Simulation summary

| Compound | Symmetry | System | Method | Remark | Result |
|---|---|---|---|---|---|
| Mo2Sn3Sb | Fmm2 | - | DFT (PBEsol) | - | DOS within ~0.2 eV of E_F 0.503 states/eV per atom |
| Zn4Al | Cmmm | on the lattice of Au4Al | DFT (PBEsol) | - | DOS within ~0.2 eV of E_F 0.312 states/eV per atom; orientationally averaged unscreened plasma frequency 8.138 eV; orientationally averaged ρλ figure of merit 9.341 10⁻¹⁶ Ω m² |
| CaPdAlSi2 | I-4m2 | +3.6% biaxial strain in the (100) plane, other dimensions held | r2SCAN+SOC | - | DOS within ~0.2 eV of E_F 0.211 states/eV per atom; E_strain 32.60 meV atom⁻¹; half-trace of the in-plane stress tensor (compression negative) 7.584 GPa |
| Nb7Au | P4/mmm | at 4 GPa | optPBE-vdW | - | DOS within ~0.2 eV of E_F 0.909 states/eV per atom |
| CaMgLa2 | Fm-3m | - | r2SCAN+SOC | - | DOS within ~0.2 eV of E_F 0.877 states/eV per atom; average band velocity magnitude at E_F 3.888 10⁵ m/s |
| Mg3La | I4/mmm | - | vdW-DF-cx | - | DOS within ~0.2 eV of E_F 0.727 states/eV per atom |
| SrMgAu2Ga2 | P-3m1 | - | DFT (r2SCAN) | - | DOS within ~0.2 eV of E_F 0.320 states/eV per atom |
| TaNbSiC3 | P3m1 | on the lattice of TaCrSiC3 | hybrid DFT (HSE06) | - | DOS within ~0.2 eV of E_F 0.326 states/eV per atom |
| CaLuSeS | R3m | - | DFT (r2SCAN) | - | DOS within ~0.2 eV of E_F 0.325 states/eV per atom; average band velocity magnitude at E_F 6.665 10⁵ m/s |
| CrAl3 | I4/mmm | - | HISS | not the ground state | DOS within ~0.2 eV of E_F 0.315 states/eV per atom; spin polarisation of the electronic states near the Fermi level -1.15 %; maximum local spin moment 3.494 μB |
| NbAuAl | P63/mmc | - | r2SCAN-L | - | DOS within ~0.2 eV of E_F 0.682 states/eV per atom |
| YCu5 | F-43m | - | DFT (PBEsol) | - | DOS within ~0.2 eV of E_F 0.560 states/eV per atom; orientationally averaged unscreened plasma frequency 3.204 eV; orientationally averaged ρλ figure of merit 18.29 10⁻¹⁶ Ω m² |
| MgAl | Cmcm | - | hybrid DFT (HSE06) | - | DOS within ~0.2 eV of E_F 0.387 states/eV per atom |
| Sn4CdTe5 | I4 | on the lattice of Sn4GeTe5 | DFT (PBEsol) | - | DOS within ~0.2 eV of E_F 0.129 states/eV per atom |
| Co3Ni | Pm-3m | at 4.5 GPa | DFT (LDA) | - | DOS within ~0.2 eV of E_F 1.073 states/eV per atom; average band velocity magnitude at E_F 2.879 10⁵ m/s; spin polarisation of the electronic states near the Fermi level -65.19 %; maximum local spin moment 1.575 μB |
| TiNb2V | F-43m | - | DFT (r2SCAN) | - | DOS within ~0.2 eV of E_F 1.867 states/eV per atom; average band velocity magnitude at E_F 3.563 10⁵ m/s; orientationally averaged unscreened plasma frequency 6.845 eV; orientationally averaged ρλ figure of merit 4.293 10⁻¹⁶ Ω m² |
| CoPdAg2In | P3m1 | - | TASK | - | DOS within ~0.2 eV of E_F 0.483 states/eV per atom; spin polarisation of the electronic states near the Fermi level -30.47 %; maximum local spin moment 2.206 μB |
| NbSnSSe3 | P3m1 | - | r2SCAN+SOC | - | DOS within ~0.2 eV of E_F 0.415 states/eV per atom |
| Zn4SnS5 | I4/mmm | - | hybrid DFT (HSE06) | - | DOS within ~0.2 eV of E_F 0.107 states/eV per atom |
| NbTiC | P4/nmm | - | HISS | - | DOS within ~0.2 eV of E_F 0.419 states/eV per atom |
| Sc2HfN2 | R-3m | - | rVV10 | - | DOS within ~0.2 eV of E_F 0.568 states/eV per atom; modulus of rigidity (Hill average) 48.99 GPa; Hill Young's modulus E_H 131.6 GPa; second-order elastic constant C11 314.4 GPa; second-order elastic constant C12 75.42 GPa; second-order elastic constant C13 55.31 GPa |
| La2CuAl3 | P3m1 | - | PBEsol+SOC | - | DOS within ~0.2 eV of E_F 0.728 states/eV per atom |
| AuGeAs2 | C2/m | - | DFT (PBEsol) | - | DOS within ~0.2 eV of E_F 0.333 states/eV per atom; average band velocity magnitude at E_F 9.020 10⁵ m/s |
| ZrTiSe2Te2 | P3m1 | - | r2SCAN+rVV10+SOC | - | DOS within ~0.2 eV of E_F 0.301 states/eV per atom |
| Pb2CaBiBr2Cl | P4/mmm | - | DFT (r2SCAN) | - | DOS within ~0.2 eV of E_F 0.131 states/eV per atom |
| ZrAgInSn | Pmmm | - | DFT (PBEsol) | - | DOS within ~0.2 eV of E_F 0.370 states/eV per atom; average band velocity magnitude at E_F 6.181 10⁵ m/s; modulus of rigidity (Hill average) 41.63 GPa; Hill Young's modulus E_H 109.7 GPa; orientationally averaged unscreened plasma frequency 5.162 eV; orientationally averaged ρλ figure of merit 14.69 10⁻¹⁶ Ω m² |
| TiTaPtAl3 | Amm2 | - | DFT (PBEsol) | - | DOS within ~0.2 eV of E_F 0.463 states/eV per atom; modulus of rigidity (Hill average) 74.26 GPa; Hill Young's modulus E_H 193.1 GPa; orientationally averaged unscreened plasma frequency 3.990 eV; orientationally averaged ρλ figure of merit 15.29 10⁻¹⁶ Ω m²; ν_VRH 0.300 |
| LaMgNi2Ga2 | P-3m1 | at 9 GPa | r2SCAN+rVV10 | - | DOS within ~0.2 eV of E_F 0.527 states/eV per atom |
| BaLaCuO4 | I4mm | +3% biaxial strain in the (001) plane, other dimensions held | DFT (LDA) | - | DOS within ~0.2 eV of E_F 0.271 states/eV per atom |
| Y2AlSi2 | Immm | - | DFT (PBEsol) | - | DOS within ~0.2 eV of E_F 0.486 states/eV per atom; orientationally averaged unscreened plasma frequency 3.951 eV; orientationally averaged ρλ figure of merit 16.51 10⁻¹⁶ Ω m² |
| CaLuS2 | P4/mmm | - | HSEsol | - | DOS within ~0.2 eV of E_F 0.212 states/eV per atom; average band velocity magnitude at E_F 10.56 10⁵ m/s |
| SrNiCuSi | P-6m2 | - | SCAN | - | DOS within ~0.2 eV of E_F 0.440 states/eV per atom |